DFT results

Within HSE06 + SOC, p-type carriers in monoclinic Be2 O10 P3 Rb1 (C2/c, #15) (remark: The holes are so heavy that they may hop rather than move in bands, which the calculation assumes) is found to have a highest power factor over relaxation time (300 K) of 3.2 ×10¹⁰ W/(m K² s), a highest power factor over relaxation time (600 K) of 2.1 ×10¹⁰ W/(m K² s) and a highest power factor over relaxation time (900 K) of 1.7 ×10¹⁰ W/(m K² s). Within HSE06 + SOC, p-type carriers in layered LiCoO2 is found to have a highest power factor over relaxation time (300 K) of 30 ×10¹⁰ W/(m K² s), a highest power factor over relaxation time (600 K) of 49 ×10¹⁰ W/(m K² s) and a highest power factor over relaxation time (900 K) of 59 ×10¹⁰ W/(m K² s). Within DFT-r2SCAN, Mg2Sc3CrS8 (R-3m) is found to have a rms displacement along one axis at 0 K (Mg) of 0.058 Å, a rms displacement along one axis at 0 K (Sc) of 0.048 Å, a rms displacement along one axis at 0 K (Cr) of 0.044 Å and a rms displacement along one axis at 0 K (S) of 0.051 Å. mitrofanovite Pt3Te4 (R-3m, #166) (600 K) was studied in r2SCAN+rVV10 (remark: metallic, and in good metals electrons carry most of the heat; by r2SCAN, their part is 39 W/(m K) at 300 K; the lattice part leaves out scattering by electrons, so may be too high), where its lattice thermal conductivity (a) equals 6.7 W/(m K), its lattice thermal conductivity (b) equals 6.7 W/(m K) and its lattice thermal conductivity (c) equals 0.87 W/(m K). monoclinic Fe1 Ta1 Te3 (P21/m, #11) (600 K) was studied in r2SCAN+rVV10, where its frequency below which heat is carried (50%) equals 35 cm-1 and its frequency below which heat is carried (90%) equals 73 cm-1. Within HSE06 + SOC, electron transport in monoclinic Au1 Na1 O8 S2 (P21/c, #14) (remark: The electrons are so heavy that they may hop rather than move in bands, which the calculation assumes) is found to have a highest power factor over relaxation time (300 K) of 5.9 ×10¹⁰ W/(m K² s), a highest power factor over relaxation time (600 K) of 4.2 ×10¹⁰ W/(m K² s) and a highest power factor over relaxation time (900 K) of 3.0 ×10¹⁰ W/(m K² s). Within HSE06 + SOC, electron transport in orthorhombic Bi3 In1 S6 (Cmc21, #36) is found to have a Seebeck coefficient at 300 K (doping 1e+18 per cm³) of -544 μV/K, a Seebeck coefficient at 300 K (doping 1e+19 per cm³) of -348 μV/K, a Seebeck coefficient at 300 K (doping 1e+20 per cm³) of -169 μV/K and a Seebeck coefficient at 300 K (doping 1e+21 per cm³) of -45 μV/K. Sr2CaSnSe4 (P2/m) was studied in r2SCAN+rVV10, where its isochoric specific heat at 298 K equals 0.298 J/(g K).